First-principles data

Task: estimate the PBEsol result for the Fe2Ir5Ni2(001) surface [No. 12] (11.1 Å thick) (remark: not the ground state).
Answer: specific surface energy 2.9 J/m²

Q: What does PBEsol give for Zr substituting for Pt in CoPt3 [Pm-3m] (1 in 24)?
A: The average DOS within approximately ±0.4 eV of the Fermi level is 1.257 states/eV per atom, the degree of spin polarisation around EF is -47.42 %, the total magnetic moment per cell is 20.03 μ_B and the maximum site-projected spin moment is 1.864 μ_B.

Q: What does HSE06 give for a neutral H interstitial in Ru [R-3m] (36-atom cell, from the pure elements) (remark: doubtful: it includes the strain energy of another functional's geometry)?
A: The defect formation enthalpy ΔHf is 0.1 eV.

Task: estimate the r2SCAN result for Au substituting for Ni in NiWO4 [P2/c] (1 in 4) (remark: not the ground state).
Answer: substitutional energy 4.3 eV